| Crystal | Space group | System | Functional | Remark | Result |
|---|---|---|---|---|---|
| Cd<sub>7</sub>S<sub>2</sub>Te<sub>5</sub> | No. 160 | substitutional copper impurity at the cadmium site (Cu<sub>Cd</sub>) (site 6 of 7), 1 out of 21 | PBEsol | doubtful: it relaxed to a cell whose proportions differ from the given one's by over 8% | calculated energy separation between the highest filled and lowest empty states 0.000 eV |
| Si<sub>13</sub>C | No. 44 | neutral missing silicon atom (v<sub>Si</sub>) (site 4 of 7), periodic cell with 28 atoms | PBEsol | - | calculated energy separation between the highest filled and lowest empty states 0.000 eV |
| barium iron niobate | No. 225 | substitutional chlorine impurity at the oxygen site (Cl<sub>O</sub>), 1 out of 24 | N12 | not the ground state; doubtful: the moment doesn't fit the electron count, so bands are partly filled on this k-mesh | calculated energy separation between the highest filled and lowest empty states 0.000 eV |
| In<sub>2</sub>Ga<sub>5</sub>AlP<sub>8</sub> | No. 156 | neutral missing phosphorus atom (v<sub>P</sub>) (site 6 of 8), periodic cell with 48 atoms | PBE0 | doubtful | calculated energy separation between the highest filled and lowest empty states 0.000 eV; M<sub>tot</sub> per cell 1 Bohr magnetons |
| rhombohedral bismuth ferrite | No. 161 | substitutional palladium impurity at the iron site (Pd<sub>Fe</sub>), 1 out of 6 | HSE06 | - | calculated energy separation between the highest filled and lowest empty states 0.000 eV; M<sub>tot</sub> per cell 4 Bohr magnetons; maximum spin magnetic moment on a single atom 4.124 Bohr magnetons |
| LaHBr<sub>2</sub> | No. 194 | neutral missing lanthanum atom (v<sub>La</sub>), periodic cell with 32 atoms | rev-vdW-DF2 | - | calculated energy separation between the highest filled and lowest empty states 0.743 eV |
| SnGe | P-6m2 | neutral Ge vacancy (site 2 of 3), 36-atom cell | LDA | - | calculated energy separation between the highest filled and lowest empty states 0.000 eV |
| tetragonal silicon disulfide | No. 122 | substitutional ruthenium impurity at the silicon site (Ru<sub>Si</sub>), 1 out of 8 | HSE06 | - | calculated energy separation between the highest filled and lowest empty states 1.489 eV |
| Cd<sub>4</sub>Hg<sub>2</sub>S<sub>3</sub>Se<sub>3</sub> | No. 25 | neutral interstitial mercury (Hg<sub>i</sub>), periodic cell with 24 atoms | PBEsol | - | calculated energy separation between the highest filled and lowest empty states 0.000 eV |
| In<sub>5</sub>NP<sub>4</sub> | No. 8 | neutral missing indium atom (v<sub>In</sub>) (site 2 of 5), periodic cell with 30 atoms | LDA | doubtful: the moment doesn't fit the electron count, so bands are partly filled on this k-mesh | calculated energy separation between the highest filled and lowest empty states 0.000 eV |
| Ga<sub>5</sub>Al<sub>2</sub>As<sub>5</sub>Sb<sub>2</sub> | No. 8 | neutral missing antimony atom (v<sub>Sb</sub>) (next to 3 Al and 1 Ga), periodic cell with 42 atoms | HSE06 | - | calculated energy separation between the highest filled and lowest empty states 0.000 eV |
| copper zinc silicon sulfide | No. 31 | substitutional chromium impurity at the zinc site (Cr<sub>Zn</sub>), 1 out of 4 | HSE06 | - | calculated energy separation between the highest filled and lowest empty states 1.532 eV; M<sub>tot</sub> per cell 4 Bohr magnetons; maximum spin magnetic moment on a single atom 3.502 Bohr magnetons |
| La<sub>4</sub>MnOSe<sub>6</sub> | No. 186 | substitutional hafnium impurity at the lanthanum site (Hf<sub>La</sub>) (site 1 of 2), 1 out of 8 | mTASK | doubtful | calculated energy separation between the highest filled and lowest empty states 0.204 eV |
| Ga<sub>8</sub>PAs<sub>5</sub>Sb<sub>2</sub> | No. 25 | - | PBEsol | - | calculated energy separation between the highest filled and lowest empty states 0.179 eV |
| Rb<sub>2</sub>SeBr<sub>4</sub> | No. 139 | substitutional tellurium impurity at the bromine site (Te<sub>Br</sub>), 1 out of 16 | r²SCAN+D3(BJ)-ATM | - | calculated energy separation between the highest filled and lowest empty states 0.783 eV |
| Pb3Sn2Se4Te | Cm | Ga substituting for Pb (site 1 of 3), 1 in 9 | r2SCAN | - | calculated energy separation between the highest filled and lowest empty states 0.000 eV |
| NaCuZr<sub>2</sub>F<sub>11</sub> | No. 2 | neutral interstitial argon (Ar<sub>i</sub>), periodic cell with 30 atoms | r²SCAN0 | - | calculated energy separation between the highest filled and lowest empty states 6.629 eV; M<sub>tot</sub> per cell 2 Bohr magnetons; maximum spin magnetic moment on a single atom 0.880 Bohr magnetons |
| K2H6CoP2O8 | C2/m | - | BLYP | - | calculated energy separation between the highest filled and lowest empty states 0.401 eV |
| Cu2ZnGeTe4 | I-42m | C substituting for Zn, 1 in 4 | HSE06 | - | calculated energy separation between the highest filled and lowest empty states 0.000 eV |
| Pb<sub>2</sub>Cd<sub>2</sub>S<sub>3</sub>Te | No. 1 | neutral missing sulfur atom (v<sub>S</sub>) (site 2 of 3), periodic cell with 32 atoms | HSE06 | - | calculated energy separation between the highest filled and lowest empty states 0.554 eV |
| MgZn<sub>3</sub>Si<sub>2</sub>O<sub>8</sub> | No. 44 | neutral silicon-on-zinc antisite defect (Si<sub>Zn</sub>) (4-fold site), periodic cell with 28 atoms | GW (G0W0 from r²SCAN) | - | calculated energy separation between the highest filled and lowest empty states 2.403 eV |
| Al<sub>2</sub>BiSbO<sub>8</sub> | No. 65 | - | r2SCAN | doubtful | calculated energy separation between the highest filled and lowest empty states 1.018 eV |
| monoclinic zinc tungstate | - | substitutional germanium impurity at the zinc site (Ge<sub>Zn</sub>), 1 out of 4 | HISS | - | calculated energy separation between the highest filled and lowest empty states 2.455 eV |
| In3GaAsSb3 | R3m | Si substituting for In (next to 3 As and 1 Sb), 1 in 12 | LDA | - | calculated energy separation between the highest filled and lowest empty states 0.000 eV |